Calculated properties

At the r2SCAN+rVV10 level, the band of the antisymmetric deformation of CH3 bonded to two Al (2 modes per cell) at the reacting site after the step O-SiMe3* + Al2Me6 → O-Al2Me5* + SiMe4 (earlier: SiMe3(NMe2) binds at O-H and loses NMe2 as HNMe2) on (101)-oriented alpha-cristobalite SiO2 with 4.9 Q3 Si-OH surface sites per nm² (lateral cell size 1.6 nm²) (remark: such values missed their lab check in r2SCAN+rVV10; the product may have lower forms) shows an intensity-weighted band center in the harmonic approximation of 1418 cm⁻¹ and a harmonic band position after H → D exchange of 1031 cm⁻¹.